crystal & case & functional & remark & result \\
\hline
substitutional Si on the W site in amorphous W$_2$C & averaged over the different sites & RPBE on r2SCAN geometries & not checked against measurements; a learned potential made the glass & substitution energy with bulk Si and bulk W as reference states 0.52 eV \\
substitutional Mo impurity at a lattice site 3.7 Å beneath the (110) surface of Cu & - & RPBE on rescaled rev-vdW-DF2 geometries & the same calculation in rev-vdW-DF2 missed its lab check on pure metals & substitutional formation energy E$_{form}$ (Mo supplied by solid molybdenum, Cu removed to solid copper) 1.73 eV \\
Pt substituting for one Si atom 4.2 Å beneath the Ru/Si-terminated (110) surface of CsCl-type RuSi & - & r2SCAN+rVV10 on rescaled rev-vdW-DF2 geometries & the same calculation in rev-vdW-DF2 missed its lab check on pure metals & substitutional formation energy E$_{form}$ (Pt supplied by solid platinum, Si removed to solid silicon) 2.77 eV \\
substitutional As impurity at a lattice site 3.0 Å beneath the (10$\bar{1}$0) surface of Ru & - & RPBE on rescaled rev-vdW-DF2 geometries & the same calculation in rev-vdW-DF2 missed its lab check on pure metals & formation energy of substitutional As at the Ru site relative to AsH$_3$(g) − 3/2 H$_2$(g) and Ru(s) 0.73 eV; impurity segregation energy, E(this site) − E(same site type 4.6 Å deep) 0.21 eV \\
one phosphorus atom incorporated on the silicon sublattice of NiSi at 5.0 Å below the Ni/Si-terminated (010) face & unit cell with b < a < c & rev-vdW-DF2 & this method missed its lab check on pure metals & formation energy of substitutional P at the Si site relative to PH$_3$(g) − 3/2 H$_2$(g) and Si(s) -0.18 eV \\
substitutional Br impurity at a lattice site 2.2 Å beneath the (111) surface of Ir & - & BEEF-vdW on rescaled rev-vdW-DF2 geometries & the same calculation in rev-vdW-DF2 missed its lab check on pure metals & Br-for-Ir substitutional energy with μ(Br) = E(HBr, gas) − ½E(H$_2$, gas) and μ(Ir) = E(solid Ir) per atom 4.58 eV; impurity segregation energy, E(this site) − E(same site type 4.4 Å deep) -0.34 eV \\
WSi$_2$(112) (tetragonal, Si termination) with Sb on one top-plane Si site & - & RPBE on rescaled rev-vdW-DF2 geometries & the same calculation in rev-vdW-DF2 missed its lab check on pure metals & formation energy of substitutional Sb at the Si site relative to SbH$_3$(g) − 3/2 H$_2$(g) and Si(s) -1.74 eV; impurity segregation energy, E(this site) − E(same site type 4.4 Å deep) -2.83 eV \\
Pd(111) with one top-layer Pd atom replaced by Mo & - & rev-vdW-DF2 & this method missed its lab check on pure metals & substitutional formation energy E$_{form}$ (Mo supplied by solid molybdenum, Pd removed to solid palladium) -0.43 eV; impurity segregation energy, E(this site) − E(same site type 4.5 Å deep) 0.84 eV \\
Sb_Al in RhAl(110) (top surface layer, Al/Rh-terminated) & - & r2SCAN+rVV10 on rescaled rev-vdW-DF2 geometries & the same calculation in rev-vdW-DF2 missed its lab check on pure metals & formation energy of substitutional Sb at the Al site relative to SbH$_3$(g) − 3/2 H$_2$(g) and Al(s) -1.50 eV; impurity segregation energy, E(this site) − E(same site type 4.3 Å deep) -3.06 eV \\
Ru in place of one Co atom 0.2 Å below the Al/Co-terminated CoAl(110) surface & - & rev-vdW-DF2 & this method missed its lab check on pure metals; run without spin, though it may be magnetic & Ru-for-Co substitutional energy E$_{subst}$ (reference states: pure solid Ru, pure ferromagnetic solid Co) -0.05 eV; impurity segregation energy, E(this site) − E(same site type 4.1 Å deep) 0.01 eV \\
As substituting for one Ti atom at a depth of 4.0 Å in Al-terminated Al$_3$Ti(110) & off-site relaxation of As & RPBE on rescaled rev-vdW-DF2 geometries & the same calculation in rev-vdW-DF2 missed its lab check on pure metals & formation energy of substitutional As at the Ti site relative to AsH$_3$(g) − 3/2 H$_2$(g) and Ti(s) 1.41 eV \\
Al-terminated Al$_3$Ta(110) with one Al atom in the surface plane replaced by Ga & - & BEEF-vdW on rescaled rev-vdW-DF2 geometries & the same calculation in rev-vdW-DF2 missed its lab check on pure metals & formation energy of substitutional Ga at the Al site relative to GaH$_3$(g) − 3/2 H$_2$(g) and Al(s) -1.52 eV; impurity segregation energy, E(this site) − E(same site type 5.3 Å deep) -0.44 eV \\
Si-terminated NiSi$_2$(111) slab with Zr substituted at one Si site 4.6 Å below the surface & - & RPBE on rescaled rev-vdW-DF2 geometries & the same calculation in rev-vdW-DF2 missed its lab check on pure metals & substitutional formation energy E$_{form}$ (Zr supplied by solid zirconium, Si removed to solid silicon) 0.13 eV \\
W in place of one Si atom 0.3 Å below the Si-terminated C49-TiSi2(021) surface & axes a < c < b & BEEF-vdW on rescaled rev-vdW-DF2 geometries & the same calculation in rev-vdW-DF2 missed its lab check on pure metals; the real surface would probably be partly covered by its own adatoms & substitutional formation energy E$_{form}$ (W supplied by solid tungsten, Si removed to solid silicon) 2.56 eV; impurity segregation energy, E(this site) − E(same site type 5.1 Å deep) 0.00 eV \\
B substituted for one Ta atom 0.9 Å beneath the N-terminated (10$\bar{1}$1) surface of ε-TaN & off-site relaxation of B & RPBE on rescaled rev-vdW-DF2 geometries & the same calculation in rev-vdW-DF2 missed its lab check on pure metals & formation energy of substitutional B at the Ta site relative to BH$_3$(g) − 3/2 H$_2$(g) and Ta(s) 1.03 eV; impurity segregation energy, E(this site) − E(same site type 3.3 Å deep) -1.66 eV \\
Nb(110) with one top-layer Nb atom replaced by Pt & - & r2SCAN+rVV10 on rescaled rev-vdW-DF2 geometries & the same calculation in rev-vdW-DF2 missed its lab check on pure metals & substitutional formation energy E$_{form}$ (Pt supplied by solid platinum, Nb removed to solid niobium) -1.92 eV; impurity segregation energy, E(this site) − E(same site type 4.6 Å deep) 0.19 eV \\